DFT-PBE gives C54-titanium disilicide a density of states within about 0.2 eV of the Fermi level of 0.372 states/eV per atom.